Calculated properties

[ωB97M-V//ωB97X-D3(BJ)] vapor-phase conversion of HfH(CH₃O)₃ and SiH₄ into HfH₂(CH₃O)₂ and SiH₃OCH₃ by exchange of ligands: κ_Eck at 100 °C for the highest-lying TS = 1, κ_Eck at 200 °C for the highest-lying TS = 1, κ_Eck at 300 °C for the highest-lying TS = 1, κ_Eck at 400 °C for the highest-lying TS = 1
[LAK on r2SCAN geometries] amorphous In-Ga-Zn-O (In:Ga:Zn = 2:3:1), O atom (bonded to 2 In and 1 Ga; 3.17 Å from the defect) at an O vacancy (charge 0; the missing O was bonded to 1 In, 2 Ga and 1 Zn; nearest metals In at 1.6 Å, Ga at 1.7 Å, Ga at 2.3 Å, Zn at 2.8 Å and Ga at 3.4 Å) (remark: such values missed their lab check; a learned potential made the glass; the sign means little, as η is near 1): NQCC C_Q for ¹⁷O = -1.72 MHz
[r2SCAN+rVV10 on rescaled PBEsol geometries] Ni (nickel) (space group Fm3̄m), (401) surface plane, unreconstructed, vicinal to (100) (remark: not checked against measurements): electron work function = 4.7 eV [measured: Ni (Fm-3m): work function = 5.15 eV (clean metal electrode)]
[HSE] alpha-aluminum oxide, Ni_Al, charge -1, spin 1, about C3 symmetry, nucleus: Al with 6 O at 1.86 to 1.98 Å, 3.49 Å from the atom with the most spin, mean of 3 alike: ²⁷Al quadrupolar coupling constant = -4.08 MHz, asymmetry parameter η = 0.44, local spin population from Voronoi analysis = 0.001 electrons